DFT results

* MgPd (space group P4/mmm): DFT-r2SCAN formation energy -0.72 eV per atom
* Cu₂PdGa (space group P4/mmm): r2SCAN+rVV10 formation energy -0.29 eV per atom
* Bi8MoSb3S16Br4 (space group P-1): r2SCAN+rVV10 formation energy -0.49 eV per atom
* Ba₃MgSi₂O₈ (space group P-3): DFT-r2SCAN formation energy -3.22 eV per atom
* Sr₃Pd₄Sb₄ (space group Immm): DFT-r2SCAN formation energy -0.89 eV per atom
* ZrNiCd (space group P-62m): DFT-r2SCAN formation energy -0.24 eV per atom
* Pr₃Ni₄Ga₂ (space group C2/m): DFT-r2SCAN formation energy -0.47 eV per atom
* CoCr2Se4 (space group C2/m): DFT-r2SCAN formation energy -0.68 eV per atom
* Ti₁₅VS₃₂ (space group R-3m): r2SCANh formation energy -1.49 eV per atom
* Ce₄Ni₃Ga (space group Pmm2): DFT-r2SCAN formation energy -0.32 eV per atom
* MgIr₂O₆ (space group P-31m): DFT-r2SCAN formation energy -1.24 eV per atom
* Tl2S (space group P-3m1): r2SCAN+rVV10 formation energy -0.40 eV per atom; vs measured: Tl2S (anti-CdI2 type): formation enthalpy = -97 kJ/mol
* NaAg₇Cd₁₆Ga₈S₃₂ (space group Cm): r2SCANh formation energy -0.79 eV per atom
* Cu₂ZrCl₆ (space group P1): r2SCAN+D4 formation energy -1.47 eV per atom
* Ti3Rh5 (space group Pbam): DFT-r2SCAN formation energy -0.84 eV per atom
* Ho2MgGe2 (space group P4/mbm): DFT-r2SCAN formation energy -0.88 eV per atom